DFT results

Cd-alloyed CaTiO3 perovskite with 1 Cd on the Ca sublattice per 8 formula units, stress-free, space group Pm by DFT (PBEsol) (remark: not checked against measurements) → lowest Γ-point optical phonon frequency (40-atom cell, no LO-TO splitting) 71 cm^-1, max. optical phonon freq. at Γ (40-atom cell, no NAC) 795 cm^-1